First-principles data

* (10-11) CuNiLa surface (P-6m2): PBE NH3 dissociation barrier starting from the gas-phase molecule (PBE) 0.18 eV, activation energy for dissociation of adsorbed NH3 (PBE) 0.80 eV, transition-state energy for NH3 dissociation (PBE) 0.18 eV, non-dissociative adsorption energy of NH3 calculated with the PBE functional -0.62 eV, NH3 dissociative chemisorption energy with adjacent coadsorbed fragments (DFT-PBE) -0.94 eV